Simulation summary

At the HSE06 with a spin-orbit shift level, an InSe/PbI$_2$ van der Waals heterostructure shows a calculated lower sheet's gap of 2.450 eV and a calculated upper sheet's gap of 2.388 eV.

At the r²SCAN level, the 197Au Mössbauer spectrum of Ag$_5$Au$_2$Pd$_2$ (No. 2) shows a quadrupole splitting (Au) of 0.36 mm/s, a field gradient Vzz (Au) of 3.28 ×10²¹ V/m² and a field gradient's asymmetry (Au) of 0.44.

According to r²SCAN + SOC, hole carriers in Cs$_2$Hg$_3$S$_8$Sn$_2$ (No. 2) has a highest power factor over relaxation time (600 K) of 18 ×10¹⁰ W/(m K² s) and a highest power factor over relaxation time (900 K) of 23 ×10¹⁰ W/(m K² s).

According to r²SCAN+rVV10, Cl$_6$IrLi$_2$ (No. 148) has a calculated band gap with spin-orbit coupling of 0.29 eV.

According to r²SCAN, CuFS (No. 2) has a resistivity times mean free path along worst axis of 77.6 ×10⁻¹⁶ Ω m².

According to r²SCAN + SOC, CrIr$_3$ (No. 194) has an orbital moments (spins along c, Ir) of 0.069 μB and an orbital moments (spins along a, Ir) of 0.078 μB.

According to r²SCAN, Al$_9$Pt$_2$Sr$_3$ (No. 71) has a field gradient Vzz (Pt) of 15.2 ×10²¹ V/m² and a field gradient's asymmetry (Pt) of 0.28.

At the r²SCAN level, IrRu$_5$Ti$_6$ (No. 71) shows a field gradient Vzz (Ir) of 3.85 ×10²¹ V/m², a field gradient's asymmetry (Ir) of 0.14, a quadrupole coupling size (Ir) of 76.1 MHz and a highest NQR line (Ir) of 38.1 MHz.